Calculated properties

ScMgCuS3 [R3m] | r2SCAN+rVV10 | bulk modulus: 85 GPa